First-principles data

Crystal & Case & Functional & Remark & Net spin on the atom (in its Voronoi cell) [electrons] \\
\hline
diamond cubic Si & nearest-neighbor $\mathrm{O_{i}}$–$\mathrm{Pt_{Si}}$ pair, charge +1, spin 1/2, about Cs symmetry, nucleus: Si with 3 Si at 2.36 to 2.39 Å and 1 Pt at 2.37 Å, 2.37 Å from the atom with the most spin, mean of 2 alike & PBEsol on HSE06 geometries & probably depends on the cell's size & 0.057 \\